At the HSE06 level, Gd2NF3 (space group Ibam, #72) shows a theoretical electronic band gap of 4.0 eV.

According to r2SCAN+U, the (0001) face of molybdenum(III) oxide (Mo2O3) (space group R-3c, #167) has an E_surf of 1.5 J m-2.

At the the RPA on the volume (on r2SCAN's orbitals) level, MgCO3·5H2O (space group P-1, #2) shows a RPA equilibrium volume of 8.14 Å3/atom.

At the r2SCAN+U level, MnLa2SrO6 (space group P2_1, #4) shows a theoretical min. direct gap of 2.80 eV.

According to r²SCAN, the (130) face of magnesium orthosilicate (Mg2SiO4) (space group Cmc2_1, #36) has an E_surf of 0.9 J m-2.

According to r²SCAN, Tl2BeGeSb4 (space group I-4, #82) has a net magnetization of 0.0 μB per atom.

At the r²SCAN level, MnPdZn (space group P4/mmm) shows a formation energy of -0.4 eV atom⁻¹.

According to r²SCAN, Y3B2 (space group Pmmm) has a theoretical electronic band gap of 0.0 eV.

According to r2SCAN+U, VLuO3 perovskite has a volume of 11 Å3/atom.

At the r²SCAN level, zirconium nickel tin half-Heusler shows a net magnetization of 0.0 μB per atom.

According to r²SCAN, CoPd5Ge3 (space group P-62m) has a volume of 15 Å3/atom.

At the LDA level, SnTi5 (space group P-3m1, #164) shows a density of 5.96 g/cm^3, an energy relative to competing phases of 112 meV atom⁻¹ and a total DOS at the Fermi energy of 1.55 per eV per atom.

At the r²SCAN level, LiBe2BO4 (space group I-42m) shows a theoretical electronic band gap of 7.6 eV.

At the r²SCAN level, Mg19SbCN9S2 (space group P6_3/mmc, #194) shows a volume of 14 Å3/atom.

According to r²SCAN, Sn4Sc3B (space group P222_1, #17) has a formation energy of -0.5 eV atom⁻¹.

According to r²SCAN, Cr4NiLiS8 (space group F-43m, #216) has a largest site-resolved magnetic moment of 2.66 μ_B and a saturation magnetization of 0.43 T.